Computed values

zeta-vanadia by r2SCAN, of the electrons alone, at long wavelengths => n_max − n_min 0.420, RI 2.260 [experiment: V2O5 (Pmmn): refractive index = 2.42]
PdTl2 (space group #140) by PBEsol => formation energy per atom -0.17 eV atom⁻¹
Cs2BiInBr6 (space group #148) by r2SCAN+rVV10 => magnetic moment 0.00 μB per atom
Na4HgTlSb (space group #160) by r²SCAN => formation energy per atom -0.35 eV atom⁻¹